Simulation summary

Compound & Symmetry & Case & Method & Result \\
\hline
BaCa2Sn & Cmcm & +1.6% biaxial strain in the (001) plane, other dimensions held & r2SCAN & mean nearest-neighbour distance 3.400 Å; minimum distance from Ca to its nearest neighbors 3.267 Å; longest Ca–X distance (X = first-shell neighbor) 3.304 Å \\
In2GaPBi2 & I-4m2 & - & LDA & density of electronic states g(E) within roughly 0.2 eV on either side of the Fermi level 0.104 states/eV per atom \\
Hf2ZrS5Se & P3m1 & - & r²SCAN+rVV10 & mean atomic volume 22.9 Å³ per atom \\
Sr2NiH4 & I4/mmm & - & r2SCAN & heat of formation -0.45 eV atom⁻¹ \\
B3P2As & Pmm2 & - & HSE06 & calculated smallest direct gap 2.080 eV \\
Cu9Zn2Ge & P4/mmm & - & MS0 & density of electronic states g(E) within roughly 0.4 eV on either side of the Fermi level 0.271 states/eV per atom \\
Cu4InGaAl2S8 & Amm2 & - & HSE06 & threshold energy for strong absorption (10 per micrometer) 3.672 eV; reflectivity at 589 nm 19.06 %; refractive index at 589 nm 2.550; imaginary part of the refractive index at 589 nm 0.029; refractive index at 193 nm 2.689; imaginary part of the refractive index at 193 nm 1.651 \\
Pd2CuGa & P4/mmm & +0.8% biaxial strain in the (001) plane & PBEsol & density of electronic states g(E) within roughly 0.2 eV on either side of the Fermi level 0.188 states/eV per atom; ⟨vF⟩ 6.377 10⁵ m/s; E(ε) − E(0) 0.844 meV/atom; direction-averaged in-plane stress σip (positive for tension) 1.375 GPa \\